Simulation summary

Calculations on Sc3O4 (space group C2/c) with DFT-r2SCAN yield a computed direct band gap of 1.07 eV.